TaW4Cr4 (I4/mmm), at 9 GPa by HSE06 → density of electronic states g(E) within roughly 0.2 eV on either side of the Fermi level 0.379 states/eV per atom
Ti5Co4Al (P4/mmm), -1% biaxial strain in the (110) plane by PBEsol (remark: doubtful) → density of electronic states g(E) within roughly 0.2 eV on either side of the Fermi level 1.044 states/eV per atom, spin polarization ratio near the Fermi energy 8.79 %, strain energy 2.276 meV per atom
trigonal barium disilicide (P-3m1), +1.6% uniaxial strain along [11-20] by PBEsol → density of electronic states g(E) within roughly 0.2 eV on either side of the Fermi level 0.385 states/eV per atom, average electron speed at the Fermi level 5.910 10⁵ m/s, strain energy 1.691 meV per atom, uniaxial tensile stress (negative in compression) 1.202 GPa
SrAuAs (P-6m2), +2.4% biaxial strain in the (0001) plane, other dimensions held by HSE06 → density of electronic states g(E) within roughly 0.2 eV on either side of the Fermi level 0.090 states/eV per atom, strain energy 16.46 meV per atom, mean in-plane normal stress in the tension-positive convention 4.184 GPa
Zr4InBi (Cmmm) by revTPSS → density of electronic states g(E) within roughly 0.2 eV on either side of the Fermi level 0.767 states/eV per atom
Heusler FeCo2Ge (Fm-3m), +2% biaxial strain in the (001) plane, other dimensions held by r²SCAN → density of electronic states g(E) within roughly 0.2 eV on either side of the Fermi level 0.157 states/eV per atom, average electron speed at the Fermi level 9.696 10⁵ m/s, spin polarization ratio near the Fermi energy 99.24 %, maximum site-projected spin moment 3.119 μB, strain energy 12.46 meV per atom, mean in-plane normal stress in the tension-positive convention 8.354 GPa
TiMoReS6 (P3m1) by r²SCAN+rVV10 → density of electronic states g(E) within roughly 0.2 eV on either side of the Fermi level 0.335 states/eV per atom, spin polarization ratio near the Fermi energy 47.26 %, maximum site-projected spin moment 0.485 μB
Ta3Al (P4/mmm) by r²SCAN → density of electronic states g(E) within roughly 0.2 eV on either side of the Fermi level 0.614 states/eV per atom, Voigt–Reuss–Hill shear modulus 75.14 GPa, modulus of elasticity (Hill average) 198.7 GPa, second-order elastic constant C11 251.0 GPa, second-order elastic constant C12 181.9 GPa, second-order elastic constant C13 126.9 GPa
Rh4Fe (R-3m) by PBEsol (remark: doubtful) → density of electronic states g(E) within roughly 0.2 eV on either side of the Fermi level 1.286 states/eV per atom, maximum site-projected spin moment 2.560 μB
MnLa2C2 (I4/mmm) by PBEsol → density of electronic states g(E) within roughly 0.2 eV on either side of the Fermi level 0.718 states/eV per atom, spin polarization ratio near the Fermi energy -22.69 %, maximum site-projected spin moment 1.778 μB
InS (indium monosulfide) (Fm-3m), at 1.5 GPa by MS-PBEl → density of electronic states g(E) within roughly 0.2 eV on either side of the Fermi level 0.474 states/eV per atom, average electron speed at the Fermi level 7.942 10⁵ m/s, ΔH relative to I4/mmm 111.5 meV per atom
FeCo2PtN (P4/mmm), at 12 GPa by PBEsol → density of electronic states g(E) within roughly 0.2 eV on either side of the Fermi level 0.860 states/eV per atom, spin polarization ratio near the Fermi energy -49.96 %, maximum site-projected spin moment 2.493 μB, MCA energy (positive for easy-axis anisotropy) -0.024 meV per atom, magnetocrystalline anisotropy energy density (positive for an easy axis) -0.368 MJ/m³, orbital moment m_orb of the most strongly magnetic element 0.033 μB
epsilon-nickel nitride, +2% biaxial strain in the (10-10) plane by vdW-DF2 → density of electronic states g(E) within roughly 0.2 eV on either side of the Fermi level 0.610 states/eV per atom
Fe4Pt4Ni (I4/mmm), at 16 GPa by HSE06 → density of electronic states g(E) within roughly 0.2 eV on either side of the Fermi level 0.388 states/eV per atom, spin polarization ratio near the Fermi energy -39.90 %, maximum site-projected spin moment 3.390 μB
Ce2CuO4 (I4/mmm) by r²SCAN → density of electronic states g(E) within roughly 0.2 eV on either side of the Fermi level 0.516 states/eV per atom, spin polarization ratio near the Fermi energy 86.54 %, maximum site-projected spin moment 0.657 μB
MnRu5Ga4 (P4/mmm) by BEEF-vdW → density of electronic states g(E) within roughly 0.2 eV on either side of the Fermi level 0.775 states/eV per atom, spin polarization ratio near the Fermi energy 18.79 %, maximum site-projected spin moment 2.800 μB